First-principles data

With a fit to the RPA's screening (on r²SCAN's bands), we obtain for TlF3 (Pnma) an inverse screening length μ of 1.38 Å⁻¹.
With a fit to the RPA's screening (on r²SCAN's bands), we obtain for NaNbO2 (P6_3/mmc) an inverse screening length μ of 1.39 Å⁻¹.